First-principles data

1. slab model of the monoclinic HfO2 (-111) surface (P21/c, free-standing, 6 cation layers), 2×1 cell, bare, doped with 2 Al for Hf and 1 O vacancy per 87 Å² cell, dopants in the second cation layer: r2SCAN+rVV10 (remark: not checked against measurements) E_sol (α-Al2O3 and m-HfO2 references) 1.499 eV per Al, change in vacuum-level discontinuity on dopant incorporation (surface near the dopants minus remote surface) -0.25 eV
2. unsupported 6-cation-layer ZrO2 (101) slab cleaved from the tetragonal P42/nmc phase, indexed on a 3.6 × 3.6 × 5.2 Å cell, bare, doped with 1 Al for Zr and 1 interstitial H per 45 Å² cell, dopants in the second cation layer: r2SCAN+rVV10 (remark: not checked against measurements) Al dopant formation energy with α-Al2O3 and H2O as sources and monoclinic ZrO2 as sink 0.762 eV per Al, change in vacuum-level discontinuity on dopant incorporation (surface near the dopants minus remote surface) -0.26 eV